crystal	case	method	remark	quadrupole coupling C_Q of ¹⁷O [MHz]
a-InGaZnO<sub>4</sub> at a low density of 4.75 g/cm³	O atom (bonded to 1 In and 2 Ga; 3.62 Å from the defect) at an O vacancy (charge 0; the missing O was bonded to 3 In; nearest metals In at 1.7 Å, In at 1.9 Å, In at 2.0 Å, Zn at 3.1 Å and Zn at 3.4 Å)	LAK on r2SCAN geometries	such values missed their lab check; a learned potential made the glass	5.06